Calculated properties

[r²SCAN] ordered Ge₀.₆Sn₀.₄S₀.₄Te₀.₆ (R3m): mean atomic volume = 26.9 Å3/atom
[HSE] Pt3 Re1 Si4 Y2 (P-4m2): mean atomic volume = 17.0 Å3/atom
[GAM] Co2 Cu1 Sc4 (R-3m) (remark: doubtful: it relaxed to a cell whose proportions differ from the given one's by over 8%): mean atomic volume = 17.9 Å3/atom
[MACE-MPA-0 (machine-learned potential)] Fe1 Ni6 (R-3m): mean atomic volume = 11.1 Å3/atom
[r²SCAN] AgNi8In3 (R3m), at 7.5 GPa: mean atomic volume = 12.8 Å3/atom
[r2SCAN+D3(BJ)] MoCl6 (P-31m): mean atomic volume = 24.6 Å3/atom
[GGA-PBEsol] Al3 As6 Ga4 P1 (R3m): mean atomic volume = 22.4 Å3/atom
[r²SCAN] Bi1 Cd2 Cs4 Mg2 Sb3 (Fmm2), at a pressure of 1.5 GPa: mean atomic volume = 35.0 Å3/atom